Simulation summary

formula & symmetry & system & method & volume [Å³/atom] \\
\hline
MgFeCl6 & R-3 & antiferromagnetic order between adjacent (0001) planes & PBEsol & 20.0 \\
Mo3GaC2 & P63/mmc & - & HSE06 & 12.2 \\